{"formula": "Zr4Co7Si6", "sg": "Im-3m", "case": "neutral Zr vacancy, 34-atom cell, from the pure elements", "xc": "LDA", "remark": "doubtful: it includes the strain energy of another functional's geometry", "E_form [eV]": 4.50}
{"formula": "Hf2ZrS3Se3", "sg": "P3m1", "case": "neutral Se-on-Hf antisite (next to 3 S and 3 Se), 36-atom supercell, referenced to the pure elements", "xc": "rev-vdW-DF2", "E_form [eV]": 5.05}
{"formula": "WVS2Se2", "sg": "P3m1", "case": "neutral Se-on-S antisite (next to 3 V), 24-atom supercell, referenced to the pure elements", "xc": "vdW-DF-cx", "remark": "doubtful: it includes the strain energy of another functional's geometry", "E_form [eV]": 0.56}
{"formula": "SnGeSi14", "sg": "P-42m", "case": "neutral Si vacancy (site 3 of 5), 32-atom cell, from the pure elements", "xc": "PET-OMat-S (machine-learned potential)", "E_form [eV]": 2.92}